Simulation summary

1. enargite-type Cu$_3$SbS$_4$, Bi dopant on a Cu site (BiCu) (site 1 of 2), site fraction 1/12: DFT-r2SCAN cell parameter a 7.731 angstrom, unit-cell parameter b 6.615 angstrom, unit cell dimension c 6.340 angstrom, ⟨d⟩ from the doped site to its 4 NNs 2.726 angstrom, volumetric strain based on volume per atom 4.706 %
2. Ag$_2$GeS$_3$ (Cmc2$_1$), Cd dopant on an Ag site (CdAg), dopant: Cd, 25%: DFT-r2SCAN cell parameter a 11.71 angstrom, unit-cell parameter b 6.943 angstrom, unit cell dimension c 6.760 angstrom, ⟨d⟩ from the doped site to its 4 NNs 2.555 angstrom, volumetric strain based on volume per atom 1.641 %
3. 4H(a)-TaSe$_2$, vanadium dopant on a Ta site (site 1 of 3), site fraction 1/12: r2SCAN+D3(BJ) (remark: doubtful: the cells may be in different spin or electronic states, so their differences needn't come from the stated change) cell parameter a 3.450 angstrom, unit cell dimension c 25.78 angstrom, volumetric strain based on volume per atom 0.645 %
4. InGa$_2$Sn (P4/nmm): DFT-PBEsol cell parameter a 4.915 angstrom, unit cell dimension c 7.393 angstrom, theoretical density 6.936 g/cm³, mean distance to the closest neighbouring atom 3.009 angstrom, minimum nearest-neighbour distance 2.939 angstrom
5. ordered Ga$_{0.375}$Al$_{0.625}$P$_{0.5}$As$_{0.5}$ (R3m): DFT-r2SCAN cell parameter a 3.940 angstrom, unit cell dimension c 77.21 angstrom
6. AlNbCN (P3m1): DFT-r2SCAN cell parameter a 3.238 angstrom, unit cell dimension c 5.528 angstrom
7. Ru$_9$Ir$_7$ (P3m1), Pd dopant on a Ru site (PdRu) (site 7 of 9), dopant: Pd, 11.1%: DFT-r2SCAN cell parameter a 2.719 angstrom, unit cell dimension c 34.76 angstrom, ⟨d⟩ from the doped site to its 12 NNs 2.744 angstrom, volumetric strain based on volume per atom 0.655 %
8. hexagonal LiO, Au dopant on a Li site (AuLi) (site 2 of 2), dopant: Au, 6.25%: DFT-HSE06 cell parameter a 3.214 angstrom, unit cell dimension c 7.886 angstrom, ⟨d⟩ from the doped site to its 6 NNs 2.377 angstrom, volumetric strain based on volume per atom 13.24 %
9. Zr$_2$TiNbN$_4$ (P4mm): DFT-r2SCAN cell parameter a 3.163 angstrom, unit cell dimension c 8.937 angstrom
10. wurtzite CdTe (P63mc), Mn substituting for Cd, 1 in 18: DFT-r2SCAN cell parameter a 4.623 angstrom, unit cell dimension c 7.580 angstrom, ⟨d⟩ from the doped site to its 4 NNs 2.750 angstrom, volumetric strain based on volume per atom -0.580 %
11. Mg2SiO4 (Fd-3m), Pt substituting for Mg, 1 in 16: DFT-HSE06 cell parameter a 8.102 angstrom, ⟨d⟩ from the doped site to its 6 NNs 2.208 angstrom, volumetric strain based on volume per atom 1.556 %
12. ThGe (Fm-3m), In substituting for Ge, 1 in 16: DFT-r2SCAN cell parameter a 6.108 angstrom, ⟨d⟩ from the doped site to its 6 NNs 3.148 angstrom, volumetric strain based on volume per atom 0.877 %
13. Li2MgCl4 (Cmmm), Zn substituting for Mg, 1 in 4: DFT-r2SCAN cell parameter a 7.239 angstrom, unit-cell parameter b 10.28 angstrom, unit cell dimension c 3.606 angstrom, ⟨d⟩ from the doped site to its 6 NNs 2.465 angstrom, volumetric strain based on volume per atom -0.420 %
14. Na2AuBi (Cmcm), Sn substituting for Bi, 1 in 8: DFT-r2SCAN cell parameter a 9.486 angstrom, unit-cell parameter b 7.540 angstrom, unit cell dimension c 5.927 angstrom, ⟨d⟩ from the doped site to its 2 NNs 2.698 angstrom, volumetric strain based on volume per atom -0.559 %
15. Ga2Mn2YC (P4/mmm, tetragonal): DFT-r2SCAN cell parameter a 4.027 angstrom, unit cell dimension c 5.535 angstrom
16. HfMoCN (P31m), Cr dopant on a Mo site (CrMo) (6-fold site), dopant: Cr, 16.7%: DFT-r2SCAN cell parameter a 5.265 angstrom, unit cell dimension c 5.871 angstrom, ⟨d⟩ from the doped site to its 6 NNs 2.082 angstrom, volumetric strain based on volume per atom -1.472 %